DFT results

Calculations on a neutral native gallium interstitial in GaInO6Sc2 in R3 (40-atom cell, from the pure elements) with GGA-PBEsol yield a formation energy E_f of 5.28 eV.

With GGA-PBE, we obtain for GeIrNiSi in Pmm2 an a-axis lattice constant of 2.984 Å, a length of lattice vector b of 3.579 Å, a lattice parameter c of 5.071 Å, a ρ of 10.78 g/cm^3, an average nearest-neighbor distance of 2.453 Å and an average distance from Ni to its 10 nearest neighbors of 2.657 Å.

Calculations on Bi substituting for Ta in TaSe2 in P63/mmc (1 in 8) with PBE+D3(BJ) (remark: doubtful) yield a DOS near E_F (about ±0.4 eV) of 0.564 states/eV per atom.

With r²SCAN, we obtain for a NbO4Y(010) slab in Imm2 (6.6 Å film) an ionization energy of 6.96 eV.

Calculations on a CoF4Li(010) slab in P21/c (7.2 Å film) with GGA-PBE (remark: not the ground state) yield an average nearest-neighbor distance of 1.857 Å, a slab thickness between the outermost nuclei of 6.585 Å and a min. internuclear distance of 1.785 Å.

Calculations on arsenic incorporated on the sulfur sublattice (next to 3 Ga) in Ga3InS2Se2 in P3m1 (1 in 8) with PBE+D3(BJ) yield an a-axis lattice constant of 3.779 Å, a lattice parameter c of 15.74 Å, a mean dopant-site bond length (CN = 3) of 2.428 Å and a relative change in volume per atom of 0.119 %.

Calculations on BiFeLaO6Sc in R3 with r2SCAN+rVV10 (remark: not the ground state) yield a highest spin magnetic moment among all atomic sites of 3.842 Bohr magnetons.

With r²SCAN, we obtain for the (11-20) surface of alpha-GeTe in R3m (4.2 Å film) an average nearest-neighbor distance of 2.771 Å, a slab thickness between the outermost nuclei of 2.039 Å and a min. internuclear distance of 2.771 Å.

Calculations on Al3Ga5Te2Se2S4 in P1 with HSE06@PBE yield a theoretical band-gap energy of 2.00 eV.

Calculations on AlSe in C2/m with GLLB-SC yield a hole conductivity effective mass (directional harmonic mean) of 0.515 m_0.

Calculations on a neutral N vacancy (site 2 of 4) in ScAl5N6 in R3 (24-atom cell) with GGA-PBE yield a net spin magnetisation per cell of 1 Bohr magnetons and a highest spin magnetic moment among all atomic sites of 0.174 Bohr magnetons.

In the lab, bulk Ga2O3 (β, C2/m) shows an optical gap of 4.7 eV (single crystal, (100) face, UV transmission). With GGA-PBEsol, we obtain for a beta-Ga2O3(100) slab in C2/m (18.2 Å film) a theoretical band-gap energy of 1.82 eV.